| Compound | System | Theory | Remark | Axial hyperfine parameter b for platinum-195 (defined by A∥ = a + 2b) [MHz] |
|---|---|---|---|---|
| Si | H_i-Pt_Si, charge 0, spin 1/2, about Cs symmetry, nucleus: Pt with 1 H at 1.62 Å and 4 Si at 2.37 to 2.38 Å, part of the defect and with the most spin | r2SCAN on HSE06 geometries | transition-metal guests' couplings missed their lab check; the orbital term is left out, and may be large; in a test radical the isotropic part was over 25% off the all-electron value | 246 |